DFT results

RhAgCaH6 (No. 216), Na_Ca, 1/8 substitution by r2SCAN+rVV10 → substitution energy E_sub 3.84 eV